Simulation summary

bare Ru(0001) versus methylated amorphous SiO2 (SiOCH model) with 2.8 Si-CH3 per nm² and 1.4 OH per nm², initial uptake of bis(cyclopentadienyl)ruthenium after the inhibitor butanal (100 Pa; a full layer wherever it stays), precursor pressure at the surface 10 Pa
functional: transition-state theory on r²SCAN+rVV10 (no better than guessing on published processes)
remark: this method missed its lab check on sticking probabilities; first steps on ideal surfaces, not a film's selectivity; one patch of a glass that a learned potential made; the slab may have a lower form; this approach missed its lab check on selectivity; uptake on Ru(0001) may be too high; uptake on SiOCH may be too low
log10 uptake rate on Ru(0001) minus log10 uptake rate on SiOCH at 150 °C: 7.5
log10 uptake rate on Ru(0001) minus log10 uptake rate on SiOCH at 250 °C: 5.2
log10 uptake rate on Ru(0001) minus log10 uptake rate on SiOCH at 350 °C: 3.6